Computed values

rev-vdW-DF2//r2SCAN+rVV10 gives GaEt3 adsorbed on fluorinated monoclinic HfO2(001), with 7.6 bridging F per nm² (intact molecule, surface coverage 0.95 nm^-2) (remark: not checked against measurements; one of several forms of this termination; the surface is metastable, as it has a lower form) an adsorption energy (negative if bound) of -1.04 eV. CCSD(T)-corrected RPA+rSE//r2SCAN+rVV10 gives InMe3 adsorbed on Si(100)-(2×1), with one OH and one H on each dimer, and every OH on the same side of the row (coverage 0.85 per nm², intact) (remark: not checked against measurements) an adsorption energy (negative if bound) of -0.86 eV. HSE06-D3//r2SCAN+rVV10 predicts that SnMe(NMe2)3 adsorbed on α-cristobalite SiO2(101) with 4.9 single silanols per nm² (coverage 0.61 per nm², intact) (remark: the same calculation in r2SCAN+rVV10 missed its lab check) has an adsorption energy (negative if bound) of -1.42 eV. rev-vdW-DF2 gives Sn(NMe2)4 adsorbed on Ru(0001), with a full layer of H in fcc hollows (intact molecule, surface coverage 0.99 nm^-2) (remark: not checked against measurements; at best metastable, as a reacted form is lower in r2SCAN+rVV10) an adsorption energy (negative if bound) of -0.87 eV. r2SCAN+rVV10 predicts that AlMeCl2 adsorbed on hydroxylated α-Al2O3(0001), with 15.3 bridging OH per nm² (intact molecule, surface coverage 0.73 nm^-2) (remark: not checked against measurements; counts from the monomer, though the vapour can be largely dimers) has an adsorption energy (negative if bound) of -2.27 eV. rev-vdW-DF2 gives MoO2F(ads) on Mo(321) (remark: this method missed its lab check) an adsorption energy (negative if bound) of -6.21 eV and a formation energy (against Mo(s), HF(g), H2O(g) and H2(g)) of -4.36 eV.